First-principles data

near-interface H interstitial in the o-HfO$_{2}$(100)/a-SiO$_{2}$ stack, 3.5 Å into the orthorhombic HfO2 from interface 1, bonded to 1 O at charge +1, bonded to 3 Hf at charge -1 by HISS (remark: one site in one model; the same calculation in HSE06 missed its lab check) → E$_{t}$ − E$_{V}$ (+1/-1, o-HfO$_{2}$) 4.66 eV